BiVO4 in Cmmm by GGA-PBEsol => polycrystalline shear modulus in the Voigt-Reuss-Hill approximation 54.16 GPa, E_Hill 146.3 GPa
ordered Sn0.5Ge0.5Te in C2, #5 by DFT-LDA (remark: doubtful: it includes the strain energy of another functional's geometry) => formation enthalpy -0.17 eV atom⁻¹
Al3InN4 in Pm-3m, at 6 GPa by PET-OMAD-S (machine-learned potential) => atomic volume 9.4 Å³/atom
SnCdS2, 2D sheet by rSCAN (remark: doubtful) => E_vac − E_VBM 6.09 eV
Mg4SnGeSi2N8 in P1, -2% uniaxial strain along [001] by GGA-PBEsol => first-shell N bond distance (max.) 2.104 angstrom, avg. transverse strain εT 0.644 %
CdHfSi2O7 in C2, #5, (100) biaxial strain, ε = -2.4% by GGA-PBEsol => first-shell Cd bond distance (max.) 2.250 angstrom, εzz (z normal to the (100) plane) 2.385 %
KCo3F7 in C2/c, #15 by PBE+U => a-axis lattice constant 13.07 angstrom, b-axis lattice constant 7.486 angstrom, c 7.130 angstrom, β (conventional cell) 122.7 degrees
B2 cobalt monosilicide by GGA-PBEsol => net spin moment 0.24 μB per atom
ZrTiPt2Si4 in Pm, #6 by PET-MAD-S 1.6 (machine-learned potential) => polycrystalline shear modulus in the Voigt-Reuss-Hill approximation 59.66 GPa, E_Hill 158.0 GPa, Poisson's ratio (Hill) 0.324, isotropic aggregate VP 5.102 km/s, isotropic aggregate VS 2.602 km/s, Debye temperature (elastic) 351.1 K
lithium bismuthide in P6_3/mmc, #194 by PW91 => electron effective mass 0.28 m0
lead scandium tantalate in P4/mmm, #123 by r²SCAN (remark: doubtful) => electron effective mass 0.47 m0
ordered Pt2Si0.25Ge0.75 in P-6m2, #187 by LAK (remark: doubtful: it includes the strain energy of another functional's geometry) => formation enthalpy -0.26 eV atom⁻¹